When Al2SrSe4 (space group Cccm, orthorhombic) is calculated with r²SCAN, of the electrons alone, the RI is 2.212 and the optical birefringence is 0.151.